At the PBE level, ZrTi5N4O6 (space group Cm) (+0.5% biaxial strain in the (001) plane) shows a longest Zr bond length in the first coordination shell of 2.264 angstrom and a strain component in the direction normal to (001) of -0.314 %. At the PBE level, Nd2Co2In (space group Pbam) shows an E_form of -0.2 eV atom⁻¹. At the MS2 level, simple cubic bismuth shows a near-Fermi-level density of states (DOS, window half-width ≈ 0.2 eV) of 0.557 states/eV per atom and a Fermi-surface average of vF of 16.73 10⁵ m/s. According to PBE, Ge3Hf3N8 (space group P-6) has a hole effective mass (harmonic mean over directions) of 1.343 m0.